{"compound": "reaction of the [Cu(H2O)4]⁺ cation with the C3H2O4²⁻ dianion in water to produce [Cu(C3H2O4)(H2O)2]⁻ plus 2 H2O", "system": "ligand, in any protonation state: malonate", "method": "ωB97M-V/SMD//B3LYP-D4 with 12 explicit outer waters plus a DLPNO-CCSD(T) correction found without them", "remark": "the same calculation in ωB97M-V/SMD missed its lab check; the method's mean absolute error on like measurements is 2.3 log units", "log stability constant (log₁₀ K) at 25 °C": 6.0}
{"compound": "formation of Ta(HF)(NH)F4* from Ta(NH2)F5* on the N-terminated (10-11) facet of ε-phase TaN", "method": "rev-vdW-DF2", "remark": "this method missed its lab check; a bond is so stretched that an adsorbate may be little more than its pieces; the barrier may be far too high, as the path may not begin at the reactant's lowest pose; only an estimate, as no saddle converged", "activation barrier relative to the adsorbed reactant [eV]": 1.24}
{"compound": "gaseous Mo(C11H19N2)3(NMe2) (C11H19N2 has SMILES CC(C)(C)c1cc(C(C)(C)C)[n-]n1)", "system": "from the crystal with space group P-1, 2 formula units per primitive cell, an ordered model of a disordered crystal", "method": "r2SCAN on an unrelaxed geometry taken from a crystal", "energy of the S = 0 state relative to the S = 1 state [kJ/mol]": 88, "energy of the S = 2 state relative to the S = 1 state [kJ/mol]": 281}
{"compound": "fluorinated wurtzite ZnO(10-10), with 11.9 F per nm²", "system": "surface F atom (bonded to 2 Zn, and to Mo of the adsorbate; 0.1 Å below the adsorbate-free surface's top heavy atom) beside reacted MoO2Cl2 (split into ClMoO2 (on F, O and Zn) and Cl (on Zn)), coverage 0.75 per nm²", "method": "r2SCAN on r2SCAN+rVV10 geometries", "remark": "the surface is metastable, as it has a lower form; other products may be lower", "ground-state q_Bader(F) [e]": -0.77, "Bader charge on core-ionised F, counting the hole's positive charge [e]": -0.05}
{"compound": "initially bare Si(100), with buckled dimers (p(2×2)), then modified (added F: 1.7 per nm²)", "system": "recoil ejection of F from the surface, kick along the outward normal to the F atom, which has 1 F-Si bond to the surface and is outermost, 1.18 nm² cell at 0 K, one trajectory after a recoil of 6.785 eV", "method": "r2SCAN molecular dynamics", "normal kinetic energy of the F atom at 6.78 fs [eV]": 5.18, "normal kinetic energy of the F atom at 14.93 fs [eV]": 3.32, "normal kinetic energy of the F atom at 23.28 fs [eV]": 2.20, "normal kinetic energy of the F atom at 35.69 fs [eV]": 1.40, "normal kinetic energy of the F atom at 50.7 fs [eV]": 1.01, "normal kinetic energy of the F atom at 67.66 fs [eV]": 0.84}
{"compound": "gas-phase reaction Mo(O)HBr2 → MoOBr + HBr", "method": "PBE0-D3(BJ)", "remark": "not checked against measurements", "enthalpy of reaction at 298 K [kJ/mol]": 251.7, "ΔS of reaction at T = 298 K and p = 1 bar [J/(mol K)]": 148}
{"compound": "β-Si3N4(0001) (6.0 NH2/nm², 6.0 NH/nm²)", "system": "surface N atom (bonded to 2 H and Si, and to Si of the adsorbate; donating 2 H bonds to N; 0.1 Å below the adsorbate-free surface's top heavy atom) beside intact adsorbed Si2Cl6, surface coverage 0.67 nm⁻²", "method": "HSE06 ΔSCF on r2SCAN+rVV10 geometries", "remark": "its lab check passed, but had no case like this", "N 1s binding energy (referenced to the vacuum level of the adsorbate-free surface, calibrated to one measured line) [eV]": 403.32, "ΔE_B(N 1s) relative to the substrate line [eV]": 2.88}
{"compound": "gas-phase reaction Pt(CO)3(PMe3) → Pt(CO)2(PMe3) + CO", "method": "a collision-limit estimate on PBE0-D3(BJ)", "remark": "not checked against measurements", "log10(k∞,max/s⁻¹) at 200 °C": 9.9, "log10(k∞,max/s⁻¹) at 300 °C": 11.5, "log10(k∞,max/s⁻¹) at 400 °C": 12.5}
{"compound": "SiC", "space_group": "P63mc", "system": "Si on C's site at the single Shockley stacking fault (3,1) on (0001), 4H polytype, Zhdanov numbers counted towards the Si face, charge 0", "method": "r2SCAN (VASP)", "remark": "not checked against measurements", "segregation energy at the site closest to the fault plane (relative to the bulk cubic site, negative if bound) [eV]": 0.007}
{"compound": "amorphous InGaZnO4 (cooled at 270 K/ps)", "system": "O atom (bonded to 2 In and 1 Zn; to 2 In and 2 Zn without the defect; 3.78 Å from the defect) at an O vacancy holding two H (charge +2; as one H on metal and a hydroxyl; the missing O was bonded to 2 Ga and 1 Zn; nearest metals Ga at 1.8 Å, Zn at 1.9 Å, Ga at 2.4 Å, In at 2.8 Å and Zn at 3.6 Å)", "method": "r²SCAN", "remark": "not checked against measurements; a learned potential made the glass; includes a lasting rearrangement of the glass; without the cell's charged background, about 0.2 eV higher per unit of positive charge; with the core hole its sign may differ", "initial-state oxygen 1s core-electron binding energy minus its mean value in the film without defects [eV]": -0.29, "O 1s BE shift (initial state only, same atom, defective minus pristine) [eV]": -0.24}
{"compound": "Pca2₁ Hf0.5Zr0.5O2 with La on 12.5% and Ta on 12.5% of the cation sites", "system": "σ = 0, single SQS configuration, Hf12Zr12La4Ta4O64", "method": "LDA", "remark": "not checked against measurements; uncertain, as one strain is very soft", "isotropic aggregate bulk modulus, (K_V + K_R)/2 [GPa]": 182, "G_H [GPa]": 84}
{"compound": "conversion of adsorbed Mo(NH3)Cl2 to adsorbed Mo(HCl)(NH2)Cl on Mo/N-terminated β-Mo2N(001)", "method": "optB88-vdW//rev-vdW-DF2", "remark": "the same calculation in rev-vdW-DF2 missed its lab check", "activation barrier relative to the adsorbed reactant [eV]": 1.72}
{"compound": "orthorhombic antipolar Hf0.5Zr0.5O2 (space group No. 61, Pbca) containing dysprosium on 18.8% of its cation sites and charge-balancing oxygen vacancies on 4.69% of its O sites", "system": "σ = 0, single SQS configuration, Hf13Zr13Dy6O61", "method": "LDA", "remark": "not checked against measurements; the antipolar phase is strongly distorted; a more distorted form of the stress-free antipolar phase is lower", "pseudocubic short-axis length [Å]": 5.055, "pseudocubic lattice parameter b_pc, with a_pc ≤ b_pc ≤ c_pc [Å]": 5.097, "pseudocubic long-axis length [Å]": 5.171}
{"compound": "B at the Σ5 symmetric tilt grain boundary with [001] tilt axis and (210) GB plane in bcc W", "system": "solute replacing W at 1.1 Å from the GB plane, coverage of 1 atom per 0.90 nm²", "method": "r²SCAN", "remark": "this method missed its lab check; the solute relaxes over 1 Å off that site", "solute trapping energy relative to an interstitial site in bulk W, negative if trapped [eV]": -4.20}
{"compound": "threefold-coordinated Ga atom with one dangling bond and three N neighbours, near the interface between SiO2 and the polar faces of GaN", "system": "0.7 Å into the GaN from interface 1, the Ga face, (0001), of GaN against SiO2, total charge 0, reaction: among the atoms of Ga• + HCl, a step that breaks O-H and forms Ga-Cl", "method": "HSE06 + transition-state theory with a kT/h prefactor", "remark": "one path at one site in one model; a more direct path may be much lower; an end point may not be fully relaxed; not checked against measurements", "log10 of the ZPE-corrected forward rate constant in s⁻¹ at 125 °C": 2.7, "log10 of the ZPE-corrected forward rate constant in s⁻¹ at 400 °C": 7.1}
{"compound": "cubic scandia", "space_group": "Ia-3, No. 206", "system": "Cu hopping between interstitial positions, path: the lowest for long-range travel, charge +1", "method": "r²SCAN", "remark": "a rival form or path lies close; not checked against measurements", "activation volume for migration (positive when the barrier increases with pressure) [Å3]": 0.8, "minimum ∂E_m/∂ε_biax over orientations, (001) plane, tensile strain positive [meV/%]": -31, "dE_m/dε for in-plane biaxial strain, (001) plane (ε > 0 in tension, max. over orientations) [meV/%]": 13, "minimum strain derivative of the migration barrier over orientations, uniaxial stress along [110] (tensile strain positive) [meV/%]": -47, "(∂E_m/∂ε)_max over orientations, uniaxial stress along [110], tension positive [meV/%]": 44}